DFT results

the reaction Rh(CH2CHCHCH2)(Cp)* + H* → Rh(CH2CHCHCH2)* + CpH* on Rh(211); harmonic transition-state theory on r2SCAN+rVV10//rev-vdW-DF2 (remark: the same calculation in rev-vdW-DF2 missed its lab check on barriers; the path may rise further; only an estimate, as no saddle converged; the slab's lower magnetic state isn't used); log10 of the forward rate constant in s⁻¹ at 200 °C, per site at unit coverages -8.2; log10 of the forward rate constant in s⁻¹ at 300 °C, per site at unit coverages -4.5; log10 of the forward rate constant in s⁻¹ at 400 °C, per site at unit coverages -1.8; log10 of the site-normalized backward rate constant in s⁻¹ at unit coverages, 300 °C -9.8
the reaction WO(C2H4)Cl3* → WOCl3* + C2H4* on W(110); harmonic transition-state theory on optB88-vdW//rev-vdW-DF2 (remark: the same calculation in rev-vdW-DF2 missed its lab check on barriers; a bond is so stretched that an adsorbate may be little more than its pieces; the barrier may be far too high, as the path may not begin at the reactant's lowest pose; only an estimate, as no saddle converged); log₁₀ of the forward rate constant kf (s⁻¹) at 200 °C 4.0; log₁₀ of the forward rate constant kf (s⁻¹) at 300 °C 6.0; log₁₀ of the forward rate constant kf (s⁻¹) at 400 °C 7.5
dissociation of adsorbed Al(CH3)Cl into adsorbed Al(CH3) and Cl on Co(0001); harmonic transition-state theory on rev-vdW-DF2 (remark: this method missed its lab check on barriers); log₁₀ of the forward rate constant kf (s⁻¹) at 200 °C 12.1; log₁₀ of the forward rate constant kf (s⁻¹) at 300 °C 12.1; log₁₀ of the forward rate constant kf (s⁻¹) at 400 °C 12.1; log10 of the site-normalized backward rate constant in s⁻¹ at unit coverages, 300 °C 9.8
reaction Ir(C2H4)(Cp)* → Ir(C2H4)* + (Cp)* on Ir(111); harmonic transition-state theory on optB88-vdW//rev-vdW-DF2 (remark: the same calculation in rev-vdW-DF2 missed its lab check on barriers; the barrier may be far too high, as the path may not begin at the reactant's lowest pose; DFT didn't follow the whole path); log₁₀ of the forward rate constant kf (s⁻¹) at 200 °C 5.3; log₁₀ of the forward rate constant kf (s⁻¹) at 300 °C 6.6; log₁₀ of the forward rate constant kf (s⁻¹) at 400 °C 7.5; log10 of the site-normalized backward rate constant in s⁻¹ at unit coverages, 300 °C 2.8
the reaction Al(CH3)3I* + ScI2* → Al(CH3)2I* + Sc(CH3)I2* on Al/Sc-terminated Al3Sc(111); harmonic transition-state theory on rev-vdW-DF2 (remark: this method missed its lab check on barriers; an adsorbate has partly split; the saddle is only one stage's, and another may be higher; DFT didn't follow the whole path); log10 of the forward rate constant in s⁻¹ at 200 °C, per site at unit coverages 10.2; log10 of the forward rate constant in s⁻¹ at 300 °C, per site at unit coverages 10.7; log10 of the forward rate constant in s⁻¹ at 400 °C, per site at unit coverages 11.0
fragmentation of surface-bound SiO into adsorbed O and Si atoms on the Si-terminated (011) facet of IrSi (Miller indices for b < a < c); harmonic transition-state theory on rev-vdW-DF2 (remark: this method missed its lab check on barriers); log₁₀ of the forward rate constant kf (s⁻¹) at 200 °C -4.3; log₁₀ of the forward rate constant kf (s⁻¹) at 300 °C -1.3; log₁₀ of the forward rate constant kf (s⁻¹) at 400 °C 0.8; log10 of the site-normalized backward rate constant in s⁻¹ at unit coverages, 300 °C 10.1; log10 of the reaction probability per gas-surface collision at 300 °C 0.0
CF3C(O)CC(CF)O* → CC(O)CC(CF3)O* + F* on the Al-terminated θ-CuAl2(001) surface; harmonic transition-state theory on r2SCAN+rVV10//rev-vdW-DF2 (remark: the same calculation in rev-vdW-DF2 missed its lab check on barriers; the surface itself rearranges); log₁₀ of the forward rate constant kf (s⁻¹) at 200 °C 9.1; log₁₀ of the forward rate constant kf (s⁻¹) at 300 °C 9.8; log₁₀ of the forward rate constant kf (s⁻¹) at 400 °C 10.3; log10 of the site-normalized backward rate constant in s⁻¹ at unit coverages, 300 °C -6.0
the reaction Ru(CH2CHCH2)2(cod)* → Ru(CH2CHCH2)(cod)* + CH2CHCH2* on Ru(0001), cod: 1,5-cyclooctadiene; harmonic transition-state theory on r2SCAN+rVV10//rev-vdW-DF2 (remark: the same calculation in rev-vdW-DF2 missed its lab check on barriers; it probably has a faster way to split; only an estimate, as no saddle converged); log₁₀ of the forward rate constant kf (s⁻¹) at 200 °C 9.3; log₁₀ of the forward rate constant kf (s⁻¹) at 300 °C 10.0; log₁₀ of the forward rate constant kf (s⁻¹) at 400 °C 10.6; log10 of the site-normalized backward rate constant in s⁻¹ at unit coverages, 300 °C -16.4; log10 of the reaction probability per gas-surface collision at 300 °C 0.0
the reaction MoCl4* + Si* → MoCl3* + SiCl* on Mo(110) precovered with 10.7 Si per nm², 1.12 nm² cell; harmonic transition-state theory on RPBE//rev-vdW-DF2 (remark: an adsorbed state may be short-lived; the saddle has no imaginary mode on a rigid slab; the surface itself rearranges; a lower minimum lies just before the saddle; may be too fast, as any rise to the separated fragments isn't counted); log10 of the forward rate constant in s⁻¹ at 200 °C, per site at unit coverages 5.8; log10 of the forward rate constant in s⁻¹ at 300 °C, per site at unit coverages 6.8; log10 of the forward rate constant in s⁻¹ at 400 °C, per site at unit coverages 7.4
the reaction RuCp2* → Ru(cyclo[CCHCHCHCH])(Cp)* + H* on Al-terminated RuAl(100) precovered with 22.3 Ru per nm², 1.61 nm² cell; harmonic transition-state theory on optB88-vdW//rev-vdW-DF2 (remark: the same calculation in rev-vdW-DF2 missed its lab check on clean surfaces' barriers; it may split as it lands; the barrier may be far too high, as the path may not begin at the reactant's lowest pose; the program warned about an electronic state; the search may have missed a lower arrangement of the layer; may be too fast, as any rise to the separated fragments isn't counted); log₁₀ of the forward rate constant kf (s⁻¹) at 200 °C -0.6; log₁₀ of the forward rate constant kf (s⁻¹) at 300 °C 1.7; log₁₀ of the forward rate constant kf (s⁻¹) at 400 °C 3.4
HN(CH3)2* → N(CH3)2* + H* on C49 TiSi2(021) (Si-terminated, a < c < b setting); harmonic transition-state theory on rev-vdW-DF2 (remark: this method missed its lab check on barriers); log₁₀ of the forward rate constant kf (s⁻¹) at 200 °C 4.8; log₁₀ of the forward rate constant kf (s⁻¹) at 300 °C 6.2; log₁₀ of the forward rate constant kf (s⁻¹) at 400 °C 7.1; log10 of the site-normalized backward rate constant in s⁻¹ at unit coverages, 300 °C 1.4; log10 of the reaction probability per gas-surface collision at 300 °C -1.6
CH3NC* dissociation to CH2NC* + H* on the RhAl(110) surface exposing both Al and Rh; harmonic transition-state theory on optB88-vdW//rev-vdW-DF2 (remark: the same calculation in rev-vdW-DF2 missed its lab check on barriers; the barrier may be too low, as DFT didn't follow the whole path); log₁₀ of the forward rate constant kf (s⁻¹) at 200 °C -1.4; log₁₀ of the forward rate constant kf (s⁻¹) at 300 °C 0.9; log₁₀ of the forward rate constant kf (s⁻¹) at 400 °C 2.6; log10 of the site-normalized backward rate constant in s⁻¹ at unit coverages, 300 °C 7.6
CH3C(CH2)NC* dissociation to CH3C(CH)NC* + H* on the NiSi(111) surface exposing both Ni and Si; harmonic transition-state theory on r2SCAN+rVV10//rev-vdW-DF2 (remark: the same calculation in rev-vdW-DF2 missed its lab check on barriers; the surface itself rearranges; the barrier may be far too high, as the path may not begin at the reactant's lowest pose); log₁₀ of the forward rate constant kf (s⁻¹) at 200 °C -1.5; log₁₀ of the forward rate constant kf (s⁻¹) at 300 °C 1.2; log₁₀ of the forward rate constant kf (s⁻¹) at 400 °C 3.1; log10 of the site-normalized backward rate constant in s⁻¹ at unit coverages, 300 °C 0.9
dissociation of adsorbed CH2NCHC(CH2)O into adsorbed CH2C(O)CHNCH and H on Cu(111); harmonic transition-state theory on r2SCAN+rVV10//rev-vdW-DF2 (remark: the same calculation in rev-vdW-DF2 missed its lab check on barriers); log₁₀ of the forward rate constant kf (s⁻¹) at 200 °C 0.5; log₁₀ of the forward rate constant kf (s⁻¹) at 300 °C 2.8; log₁₀ of the forward rate constant kf (s⁻¹) at 400 °C 4.4; log10 of the site-normalized backward rate constant in s⁻¹ at unit coverages, 300 °C 7.6
reaction W((CH3)3CN)* → W* + (CH3)3CN* on Si-terminated tetragonal WSi2(112); harmonic transition-state theory on optB88-vdW//rev-vdW-DF2 (remark: the same calculation in rev-vdW-DF2 missed its lab check on barriers; no saddle was found on the path); log₁₀ of the forward rate constant kf (s⁻¹) at 200 °C -1.6; log₁₀ of the forward rate constant kf (s⁻¹) at 300 °C 0.9; log₁₀ of the forward rate constant kf (s⁻¹) at 400 °C 2.7; log10 of the site-normalized backward rate constant in s⁻¹ at unit coverages, 300 °C 9.7
the reaction TiNF2* → TiNF* + F* on N/Ti-terminated TiN(100); harmonic transition-state theory on r2SCAN+rVV10//rev-vdW-DF2 (remark: the same calculation in rev-vdW-DF2 missed its lab check on barriers); log₁₀ of the forward rate constant kf (s⁻¹) at 200 °C -9.9; log₁₀ of the forward rate constant kf (s⁻¹) at 300 °C -5.9; log₁₀ of the forward rate constant kf (s⁻¹) at 400 °C -3.1; log10 of the site-normalized backward rate constant in s⁻¹ at unit coverages, 300 °C 3.6
reaction Ta((CH3)3CNH)(NH2)* → Ta((CH3)3CNH2)(NH)* on N-terminated ε-TaN(10-11); harmonic transition-state theory on optB88-vdW//rev-vdW-DF2 (remark: the same calculation in rev-vdW-DF2 missed its lab check on barriers); log₁₀ of the forward rate constant kf (s⁻¹) at 200 °C -4.0; log₁₀ of the forward rate constant kf (s⁻¹) at 300 °C -0.9; log₁₀ of the forward rate constant kf (s⁻¹) at 400 °C 1.3; log₁₀ of the backward rate constant kb (s⁻¹) at 300 °C 1.9
surface reaction Al(CH3)2BrCl* + TiBr3* → Ti(CH3)Br3* + Al(CH3)BrCl* on the Al-terminated γ-TiAl(110) surface; harmonic transition-state theory on RPBE//rev-vdW-DF2 (remark: may include the slab's own magnetism; only an estimate, as no saddle converged; further bonds break past the saddle); log10 of the forward rate constant in s⁻¹ at 200 °C, per site at unit coverages -1.3; log10 of the forward rate constant in s⁻¹ at 300 °C, per site at unit coverages 0.9; log10 of the forward rate constant in s⁻¹ at 400 °C, per site at unit coverages 2.5
SiH2I_ad → SiHI_ad + H_ad on PtSi (011) (Si-terminated, axes b < a < c); harmonic transition-state theory on rev-vdW-DF2 (remark: this method missed its lab check on barriers); log₁₀ of the forward rate constant kf (s⁻¹) at 200 °C 7.3; log₁₀ of the forward rate constant kf (s⁻¹) at 300 °C 8.2; log₁₀ of the forward rate constant kf (s⁻¹) at 400 °C 8.8; log10 of the site-normalized backward rate constant in s⁻¹ at unit coverages, 300 °C 5.6
reaction CHC(a) → C2(a) + H(a) on δ-Ni2Si(100), Ni termination, b < a < c axis convention; harmonic transition-state theory on optB88-vdW//rev-vdW-DF2 (remark: the same calculation in rev-vdW-DF2 missed its lab check on barriers); log₁₀ of the forward rate constant kf (s⁻¹) at 200 °C 3.0; log₁₀ of the forward rate constant kf (s⁻¹) at 300 °C 4.6; log₁₀ of the forward rate constant kf (s⁻¹) at 400 °C 5.8; log10 of the site-normalized backward rate constant in s⁻¹ at unit coverages, 300 °C 8.4
Al(CH3CH(CH2)CH3)* → Al* + CH3CH(CH2)CH3* on Al-terminated Al3Ti(110); harmonic transition-state theory on optB88-vdW//rev-vdW-DF2 (remark: the same calculation in rev-vdW-DF2 missed its lab check on barriers); log₁₀ of the forward rate constant kf (s⁻¹) at 200 °C 1.3; log₁₀ of the forward rate constant kf (s⁻¹) at 300 °C 3.3; log₁₀ of the forward rate constant kf (s⁻¹) at 400 °C 4.7; log10 of the site-normalized backward rate constant in s⁻¹ at unit coverages, 300 °C 7.4
the reaction MoO2Cl* → MoOCl* + O* on Si-terminated hexagonal MoSi2(10-11); harmonic transition-state theory on RPBE//rev-vdW-DF2 (remark: only an estimate, as no saddle converged); log₁₀ of the forward rate constant kf (s⁻¹) at 200 °C 5.5; log₁₀ of the forward rate constant kf (s⁻¹) at 300 °C 6.7; log₁₀ of the forward rate constant kf (s⁻¹) at 400 °C 7.6; log10 of the site-normalized backward rate constant in s⁻¹ at unit coverages, 300 °C 7.9
elementary step MoO2(HBr)(NH2)* → MoO2(NH2)* + HBr* on the Mo/N termination of β-Mo2N(001); harmonic transition-state theory on rev-vdW-DF2 (remark: this method missed its lab check on barriers; only an estimate, as no saddle converged; further bonds break past the saddle); log₁₀ of the forward rate constant kf (s⁻¹) at 200 °C 10.9; log₁₀ of the forward rate constant kf (s⁻¹) at 300 °C 11.2; log₁₀ of the forward rate constant kf (s⁻¹) at 400 °C 11.5; log10 of the site-normalized backward rate constant in s⁻¹ at unit coverages, 300 °C 10.4